Calculated properties

the learned potential PET-MAD (on structures that it relaxed and DFT didn't) run on NaInF4 (I41/amd), ion: F, by: vacancy finished: migration barrier for F by vacancies, by a learned potential = 0.04 eV, migration barrier for F by vacancies in all three directions, by a learned potential = 0.12 eV